Calculated properties

Within r²SCAN, the (20-21) facet of Sc2SnP (P63/mmc) is found to have a surface energy of 1.03 J/m². Within r2SCAN+U, Mg3FeO4 (C2/m) (temperature: 300) is found to have a share of the heat-carrying phonons' scattering that is by four-phonon collisions at 300 K by the Boltzmann equation in r2SCAN+U of 7.2 % and a free path beyond which half of the heat is carried at 300 K by the Boltzmann equation in r2SCAN+U of 45.0 nm.